Crystal	Symmetry	System	Method	Remark	Result
FeSi-type RuSi	-	Asᵢ defect	r2SCAN with HSE06 band edges + a hydrogenic model with r2SCAN's band mass	an unsure finite-size correction; not converged with the cell's size; a lower state may be missing; spin-orbit coupling matters here, and is left out; a level near a band edge may be too shallow; the guest may have taken a host atom's site; this method missed its lab check	transition level above valence band (+1/0) 0.73 eV; transition level below conduction band (+1/0) 0.01 eV
ZrI₄ adsorption complex on clean Cu(111)	-	adsorbed as the whole molecule, 1.14 per square nanometre	rev-vdW-DF2	-	shortest bond from adsorbate Zr to surface Cu 2.43 Å
pair of neutral Tc and Au atoms in vacuum	-	lowest-lying state found, classical elastic scattering, repulsive part of the interaction, vs. relative kinetic energy	scalar-relativistic Hartree-Fock	not checked against measurements	momentum-transfer cross section (at 100 eV) 5.32 Å²; momentum-transfer cross section (at 300 eV) 3.44 Å²; momentum-transfer cross section (at 1000 eV) 2.03 Å²; momentum-transfer cross section (at 3000 eV) 1.15 Å²
pair of neutral Ru and Xe atoms in vacuum	-	lowest-energy state found, zero impact parameter, as a function of c.m. collision energy	scalar-relativistic CCSD(T)	not checked against measurements	distance of closest approach (at 1 eV) 2.353 Å; distance of closest approach (at 3 eV) 2.061 Å; distance of closest approach (at 10 eV) 1.792 Å; distance of closest approach (at 30 eV) 1.530 Å; distance of closest approach (at 100 eV) 1.241 Å; distance of closest approach (at 300 eV) 0.981 Å
amorphous mixed oxide of indium, gallium and zinc in the atomic proportions 4:2:3	-	O atom (neighbours Ga at 1.83 Å (which has 3 O), In at 2.11 Å (6 O), In at 2.14 Å (4 O); 2.7 Å from the defect) at an O vacancy holding one H (charge 0; as H on metal; the missing O was bonded to 1 In, 1 Ga and 2 Zn; nearest metals In at 1.7 Å, In at 2.2 Å, In at 2.3 Å, Zn at 2.9 Å and Ga at 3.4 Å)	r²SCAN	not checked against measurements; a learned potential made the glass; this form is never the stable one in HSE06	isotropic ¹⁷O hyperfine coupling -33.4 MHz; principal ¹⁷O hyperfine value (smallest in size) -26.1 MHz; principal ¹⁷O hyperfine value (middle in size) -26.2 MHz; principal ¹⁷O hyperfine value (largest in size) -48.0 MHz
HfO₂ in the antipolar orthorhombic phase, space group Pbca (No. 61)	-	lattice-matched to the polar phase's (101) plane under +2% biaxial strain, in its own preferred orientation by energy	HSE06 on r2SCAN+rVV10 geometries	not checked against measurements	energy relative to the polar Pca21 film -6.0 meV per formula unit
elementary step cyclo[C(CH₂CH₃)CH(O)CHCHCHCH]* + O* -> cyclo[C(CH₂CH₂)CH(O)CHCHCHCH]* + OH* on the Ru(101̄5) surface	-	-	rev-vdW-DF2	this method missed its lab check	activation barrier from the separately adsorbed reactants 1.63 eV
Si_2O≡Si• defect near the interface of the Al-doped HfO₂/SiO₂/Si(001) stack	-	in the silicon, 0.6 Å away from interface 1 with SiO₂, top (001) face	HSE	one site in one model	net spin moment (charge state -1) 0.00 μB; length of the Si atom's shortest bond, to O (charge state -1) 1.708 Å; intrinsic atomic orbital (IAO) charge of the Si atom (charge state -1) 0.23 e
amorphous In-Ga-Zn oxide (In:Ga:Zn = 1:3:6)	-	O atom (neighbours Zn at 1.82 Å (which has 4 O), Zn at 1.89 Å (4 O), Zn at 1.91 Å (4 O); 2.63 Å from the defect) at an O vacancy (charge +2; the missing O was bonded to 1 Ga and 2 Zn; nearest metals Zn at 1.9 Å, Ga at 2.4 Å, Zn at 2.5 Å, Ga at 2.8 Å and Zn at 3.6 Å)	r2SCAN with a full core hole	such values missed their lab check; a learned potential made the glass	shift of the onset of the O K-edge absorption (relative to the same atom without the defect) -1.11 eV; shift of the centroid of the O K-edge absorption (relative to the same atom without the defect) 0.26 eV
alpha-Al2O3	R-3c	C on Al's site, charge +2, spin 1/2, about C1 symmetry, nucleus: Al with 6 O at 1.85 to 1.97 Å, 3.36 Å from the atom with the most spin	HSE	the isotropic part lacks core polarization	principal ²⁷Al hyperfine value (smallest in size) -4.44 MHz; principal ²⁷Al hyperfine value (middle in size) -5.59 MHz; principal ²⁷Al hyperfine value (largest in size) -6.10 MHz
ZrCl₄ adsorbed on low-cristobalite SiO₂(101) with a surface F density of 4.9 nm⁻²	-	adsorbed as the whole molecule, 0.61 per square nanometre	r2SCAN+rVV10	not checked against measurements	adsorption energy (negative if bound) -0.48 eV
bare Ru(0001) versus amorphous HfO2 with 6.7 OH per nm²	-	initial uptake of tetrakis(dimethylamido)hafnium after the inhibitor butylphosphonic acid (100 Pa; a full layer wherever it stays), precursor at 10 Pa	transition-state theory on rev-vdW-DF2//r2SCAN+rVV10 (no better than guessing on published processes)	this method missed its lab check on sticking probabilities; first steps on ideal surfaces, not a film's selectivity; one patch of a glass that a learned potential made; this approach missed its lab check on selectivity; uptake on HfO2 is rough; uptake on Ru(0001) may be too low	log10 of the uptake rate on Ru(0001) over that on HfO2 (150 °C) -63.6; log10 of the uptake rate on Ru(0001) over that on HfO2 (250 °C) -51.3
CCHCHCHO* + O* → CCHCCHO* + OH* on Mo(321)	-	-	harmonic transition-state theory on r2SCAN+rVV10//rev-vdW-DF2	the same calculation in rev-vdW-DF2 missed its lab check on barriers	log10 of the forward rate constant in s⁻¹ (200 °C, per site at unit coverages) -4.9; log10 of the forward rate constant in s⁻¹ (300 °C, per site at unit coverages) -1.8; log10 of the forward rate constant in s⁻¹ (400 °C, per site at unit coverages) 0.4; log10 of the backward rate constant in s⁻¹ (300 °C, per site at unit coverages) 1.3
an isolated pair of neutral Sn and W atoms	-	lowest electronic state found, relative to the separate atoms	scalar-relativistic r2SCAN	not checked against measurements	interaction energy (0.9 Å apart) 446.1 eV; interaction energy (1 Å apart) 282.0 eV
gaseous NHSiMe3⁺	-	singlet, rearranged, cation of: trimethylsilylaminyl radical	ωB97X-D3(BJ)	-	Hirshfeld charge on the Si atom 0.67 e
otherwise clean silicon (001)-(2×1) surface	-	reaction SiH3* → SiH2* + H* (decomposition of an adsorbed fragment; the group's H moves to a surface Si atom that is bonded to its site, and its Si atom bonds to a surface Si atom that is bonded to its site) at neighbouring atoms of two dimers in one row (Si-SiH3 and Si-H), A = 2.36 nm² per surface cell	transition-state theory on RPBE//r2SCAN+rVV10	r2SCAN+rVV10 missed its lab check on barriers; a state with two lone dangling bonds may have a lower, spin-polarized form	log10 of the rate constant of crossing the barrier in s⁻¹ (400 °C) 7.9; log10 of the rate constant of crossing the barrier in s⁻¹ (600 °C) 8.8; log10 of the rate constant of crossing the barrier in s⁻¹ (800 °C) 9.4; log10 of the rate constant of crossing the barrier in s⁻¹ (1000 °C) 9.8
gas-phase dissociative electron attachment e⁻ + SeCl(NHMe) → SeCl + NHMe⁻	-	-	CCSD(T)//ωB97X-D3(BJ)	not checked against measurements	thermochemical threshold energy at 0 K 2.08 eV
bare Pt(111)	-	MoCl5 adsorbed, 1.07 nm² cell	r2SCAN+rVV10	includes a change of the surface's moments; its electronic state is in doubt	change in the cell's dipole moment on adsorption (positive if its positive end points outward) -0.15 e Å; change in work function on adsorption 0.26 eV; zero-point correction to the adsorption energy 0.02 eV; harmonic entropy of adsorption (250 °C, 1 bar) -195 J/(mol K)
HfO₂:Ba (Pca2₁, 3.12% cation-site substitution, 1.56% of O sites vacant for charge balance)	-	(111)-oriented film at +2% biaxial strain, single Hf₃₁BaO₆₃ special quasirandom structure, lowest unconstrained polarization-switching path found for 32 formula units	r2SCAN+rVV10	-	volume per cation site (at the transition state) 33.98 Å³; calculated band gap (at the transition state) 4.67 eV
non-crystalline SiC hydrogenated to 42 at.% H (cell formula Si₄₀C₄₄H₆₀)	-	reaction Si-H + NH3 → Si-NH2 + H2 of one molecule with one Si-H bond, at one 1.49 Å bond picked as typical, with the attacked Si bonded to 2 H and 2 C, and the leaving H to 1 Si, with the molecule beside it, before it reacts	r2SCAN+rVV10	the glass is a bond-switching model	distance from the attacked Si to the leaving H 1.50 Å; distance from the attacked Si to the molecule's N 3.80 Å; distance from the molecule's N to the transferred H 1.02 Å; distance from the leaving H to the transferred H 2.31 Å
gaseous Ga(NH2)3⁻	-	doublet, anion of: triamidogallium	ωB97X-D3(BJ)	the ion is at best metastable	Hirshfeld charge on the Ga atom 0.06 e; Hirshfeld charge on each amido ligand -0.35 e; Hirshfeld spin population on the Ga atom 0.68; Hirshfeld spin population on each amido ligand 0.11
CTa₂	P3̄m1	migration of the copper interstitial	r²SCAN	-	Bader charge of Cu (in the lowest state) -1.44 e; magnetic moment of Cu (in the lowest state) 0.0 μB; relaxation volume (in the lowest state) 15.1 Å³; shortest Cu-Ta distance (in the lowest state) 2.34 Å; shortest Cu-C distance (in the lowest state) 2.52 Å
clean Si(001)-2×1, strained by −1.5% in its plane	-	reaction C (second layer) + Si (top layer) → C (top layer) + Si (second layer) (direct exchange between the top two layers; the two bonded atoms swap places directly, with no adatom or vacancy to help), 2.29 nm² cell	transition-state theory on HSE06-D3(BJ)//r2SCAN+rVV10	not checked against measurements; a bare dimer is flat rather than buckled in some state	log10 of the rate constant of crossing the barrier in s⁻¹ (400 °C) -5.0; log10 of the rate constant of crossing the barrier in s⁻¹ (600 °C) -0.8; log10 of the rate constant of crossing the barrier in s⁻¹ (800 °C) 1.8; log10 of the rate constant of crossing the barrier in s⁻¹ (1000 °C) 3.6
amorphous InGaZnO4 of low density (5.53 g/cm³)	-	O atom (bonded to 2 In, 1 Ga and 1 Zn; 3.38 Å from the defect) at interstitial H (charge -1; as a hydroxyl; nearest metals Zn at 2.4 Å, Zn at 2.5 Å, Zn at 2.6 Å, In at 3.3 Å and Ga at 3.4 Å)	HSE06 on r2SCAN geometries	such values missed their lab check; a learned potential made the glass; it may ionize in a larger cell; metals trap two of the electrons, and in HSE06 such forms are almost never as stable as charge +1; includes a lasting rearrangement of the glass	quadrupole coupling C_Q of ¹⁷O 2.67 MHz